DFT results

crystal; system; theory; remark; standard Gibbs energy difference (products − reactants) at 25 °C [kJ/mol]
aqueous conversion of [NiCl3(H2O)3]⁻ (octahedral, triplet) to [NiCl3(H2O)2]⁻ (square pyramidal, triplet); water in the balanced reaction taken as liquid; PBE0-D3(BJ)/SMD//B3LYP-D4 with no outer waters; not checked against measurements; 3.2
aqueous conversion of [WO(O2)3]²⁻ (roughly pentagonal bipyramidal, singlet, ligand bound by 6 O) to [WO(HO2)(O2)2(OH)]²⁻ (pentagonal bipyramidal, singlet, ligand bound by 5 O, protonated at O); "balanced by liquid water; ligand, in any protonation state: peroxide"; ωB97M-V/SMD//B3LYP-D4 with no outer waters; not checked against measurements; 14.5
the aqueous conversion of [Cu(NH3)(H2O)2]⁺ (T-shaped, singlet) to [Cu(NH3)(H2O)3]⁺ (seesaw, singlet); balanced by liquid water; ωB97M-V/SMD//B3LYP-D4 with 12 explicit outer waters and a learned potential's vibrations; "not checked against measurements; unsure by about 10 kJ/mol"; 13.0
aqueous conversion of [Sc(C2H5O7P2)(OH)(H2O)3]⁻ (distorted octahedral, singlet, ligand bound by 2 phosphoryl O, protonated at alcohol O and phosphoryl O) to [Sc(C2H4O7P2)(H2O)4]⁻ (octahedral, singlet, ligand bound by 2 phosphoryl O, protonated at alcohol O); "balanced by liquid water; ligand, in any protonation state: 1-hydroxyethane-1,1-diphosphonate"; ωB97M-V/SMD//B3LYP-D4 with no outer waters; not checked against measurements; 14.8
the aqueous conversion of [Hf(HO2)(O2)(OH)3(H2O)]²⁻ (distorted pentagonal bipyramidal, singlet, ligand bound by 3 O, protonated at O) to [Hf(HO2)2(OH)4]²⁻ (octahedral, singlet, ligand bound by 2 O, protonated at O ×2); "balanced by liquid water; ligand, in any protonation state: peroxide"; LC-ωPBE-D3(BJ)/SMD//B3LYP-D4 with no outer waters; not checked against measurements; -2.7
aqueous conversion of [Y(NH2OH)(H2O)7]³⁺ (square antiprismatic, singlet, ligand bound by 1 O on N, protonated at amine N) to [Y(NH2OH)(H2O)6]³⁺ (capped octahedral, singlet, ligand bound by 1 O on N, protonated at amine N); "balanced by liquid water; ligand, in any protonation state: hydroxylamine"; LC-ωPBE-D3(BJ)/SMD//B3LYP-D4 with no outer waters; not checked against measurements; 0.9
aqueous conversion of [Zn(C7H6N2)(H2O)5]²⁺ (octahedral, singlet, ligand bound by 1 ring N, protonated at ring N) to [Zn(C7H6N2)(H2O)4]²⁺ (trigonal bipyramidal, singlet, ligand bound by 1 ring N, protonated at ring N); "balanced by liquid water; ligand, in any protonation state: benzimidazole"; PBE0-D3(BJ)/SMD//B3LYP-D4 with no outer waters; not checked against measurements; 3.5
aqueous conversion of [Ti(C4H4O6)(OH)2(H2O)2] (distorted octahedral, singlet, ligand bound by 1 alcohol O and 1 carboxyl O, protonated at alcohol O and carboxyl O) to [Ti(C4H4O6)(OH)2(H2O)] (octahedral, singlet, ligand bound by 1 alcohol OH and 2 carboxyl O, protonated at alcohol O and coordinated alcohol O); "balanced by liquid water; ligand, in any protonation state: L-tartrate"; PBE0-D3(BJ)/SMD//B3LYP-D4 with no outer waters; not checked against measurements; 8.7
the aqueous conversion of [In(C6H5O2)(H2O)5]²⁺ (octahedral, singlet, ligand bound by 1 phenolic O, protonated at phenolic O) to [In(C6H5O2)(H2O)4]²⁺ (octahedral, singlet, ligand bound by 1 phenolic O and 1 phenolic OH, protonated at coordinated phenolic O); "balanced by liquid water; ligand, in any protonation state: catecholate"; PBE0-D3(BJ)/SMD//B3LYP-D4 with no outer waters; not checked against measurements; -4.3
the aqueous conversion of [MoO2(HPO4)(OH)(H2O)2]⁻ (distorted octahedral, singlet, ligand bound by 1 phosphoryl O, protonated at phosphoryl O) to [MoO2(HPO4)(OH)]⁻ (trigonal bipyramidal, singlet, ligand bound by 2 phosphoryl O, protonated at phosphoryl O); "balanced by liquid water; ligand, in any protonation state: phosphate"; ωB97M-V/SMD//B3LYP-D4 with no outer waters; not checked against measurements; -15.4
aqueous conversion of [Ce(C2H4NO2)(OH)(H2O)5]⁺ (distorted dodecahedral, doublet, ligand bound by 1 amine N and 1 carboxyl O) to [Ce(C2H4NO2)(OH)(H2O)4]⁺ (pentagonal bipyramidal, doublet, ligand bound by 1 amine N and 1 carboxyl O); "balanced by liquid water; ligand, in any protonation state: glycinate"; PBE0-D3(BJ)/SMD//B3LYP-D4 with no outer waters; not checked against measurements; -3.2
aqueous conversion of [CoF(H2O)5]⁺ (octahedral, quartet) to [CoF(H2O)4]⁺ (trigonal bipyramidal, quartet); water in the balanced reaction taken as liquid; ωB97M-V/SMD//B3LYP-D4 with no outer waters; not checked against measurements; 17.1
aqueous conversion of [Ca(NH2OH)(H2O)7]²⁺ (square antiprismatic, singlet, ligand bound by 1 O on N, protonated at amine N) to [Ca(NH2OH)(H2O)7]²⁺ (square antiprismatic, singlet, ligand bound by 1 amine N, protonated at O on N); ligand, in any protonation state: hydroxylamine; ωB97M-V/SMD//B3LYP-D4 with 12 explicit outer waters and a learned potential's vibrations; "not checked against measurements; unsure by about 10 kJ/mol"; 27.0
aqueous conversion of [Cu(C3H4N2)(H2O)5]²⁺ (octahedral, doublet, ligand bound by 1 ring N, protonated at ring N) to [Cu(C3H4N2)(H2O)4]²⁺ (square pyramidal, doublet, ligand bound by 1 ring N, protonated at ring N); "balanced by liquid water; ligand, in any protonation state: pyrazole"; ωB97M-V/SMD//B3LYP-D4 with no outer waters; not checked against measurements; 7.1
aqueous conversion of [W(OH)3(H2O)3]⁺ (distorted octahedral, triplet) to [W(OH)3(H2O)2]⁺ (trigonal bipyramidal, triplet); water in the balanced reaction taken as liquid; LC-ωPBE-D3(BJ)/SMD//B3LYP-D4 with no outer waters; not checked against measurements; 5.7
aqueous conversion of [Cd(C2H4O7P2)(H2O)4]²⁻ (distorted octahedral, singlet, ligand bound by 2 phosphoryl O, protonated at alcohol O) to [Cd(C2H5O7P2)(OH)(H2O)2]²⁻ (trigonal bipyramidal, singlet, ligand bound by 2 phosphoryl O, protonated at alcohol O and phosphoryl O); "balanced by liquid water; ligand, in any protonation state: 1-hydroxyethane-1,1-diphosphonate"; ωB97M-V/SMD//B3LYP-D4 with no outer waters; not checked against measurements; 2.2
aqueous conversion of [Si(C7H4O3)(OH)3]⁻ (trigonal bipyramidal, singlet, ligand bound by 1 carboxyl O and 1 phenolic O) to [SiO(C7H4O3)(OH)]⁻ (tetrahedral, singlet, ligand bound by 1 carboxyl O and 1 phenolic O); "balanced by liquid water; ligand, in any protonation state: salicylate"; ωB97M-V/SMD//B3LYP-D4 with no outer waters; not checked against measurements; 25.2
aqueous conversion of [Co(NH3)(OH)(H2O)4]⁺ (octahedral, quartet) to [Co(NH3)(OH)(H2O)2]⁺ (tetrahedral, quartet); water in the balanced reaction taken as liquid; ωB97M-V/SMD//B3LYP-D4 with no outer waters; "not checked against measurements; a structure keeps a stray imaginary mode"; 5.0
the aqueous conversion of [MoO(O2)2(OH)]⁻ (roughly pentagonal pyramidal, singlet, ligand bound by 4 O) to [MoO(O2)2(OH)(H2O)]⁻ (pentagonal bipyramidal, singlet, ligand bound by 4 O); "balanced by liquid water; ligand, in any protonation state: peroxide"; r2SCAN-D4/SMD//B3LYP-D4 with no outer waters; not checked against measurements; 4.4
aqueous conversion of [VO(C6H5O2)(OH)2] (tetrahedral, singlet, ligand bound by 1 phenolic O, protonated at phenolic O) to [VO(C6H5O2)(OH)2(H2O)] (trigonal bipyramidal, singlet, ligand bound by 1 phenolic O, protonated at phenolic O); "balanced by liquid water; ligand, in any protonation state: catecholate"; LC-ωPBE-D3(BJ)/SMD//B3LYP-D4 with no outer waters; not checked against measurements; 11.4
aqueous conversion of [As(C6H4O2)(OH)] (trigonal pyramidal, singlet, ligand bound by 2 phenolic O) to [As(C6H5O2)(OH)2] (trigonal pyramidal, singlet, ligand bound by 1 phenolic O, protonated at phenolic O); "balanced by liquid water; ligand, in any protonation state: catecholate"; ωB97M-V/SMD//B3LYP-D4 with no outer waters; not checked against measurements; 22.5
aqueous conversion of [Ta(C6H6O7)(OH)3(H2O)] (distorted octahedral, singlet, ligand bound by 1 alcohol O and 1 carboxyl O, protonated at carboxyl O ×2) to [Ta(C6H6O7)(OH)3] (octahedral, singlet, ligand bound by 1 alcohol O and 2 carboxyl O, protonated at carboxyl O ×2); "balanced by liquid water; ligand, in any protonation state: citrate"; LC-ωPBE-D3(BJ)/SMD//B3LYP-D4 with no outer waters; not checked against measurements; -3.8
aqueous conversion of [YF4(OH)(H2O)2]²⁻ (pentagonal bipyramidal, singlet) to [YF4(OH)(H2O)]²⁻ (octahedral, singlet); water in the balanced reaction taken as liquid; r2SCAN-D4/SMD//B3LYP-D4 with no outer waters; not checked against measurements; -8.9
aqueous conversion of [YCl2(H2O)6]⁺ (dodecahedral, singlet) to [YCl2(H2O)4]⁺ (octahedral, singlet); water in the balanced reaction taken as liquid; LC-ωPBE-D3(BJ)/SMD//B3LYP-D4 with no outer waters; not checked against measurements; 4.2